1. ScInBN3 (P3m1, No. 156): GW (G₀W₀@PBEsol) calculated band-gap energy 1.94 eV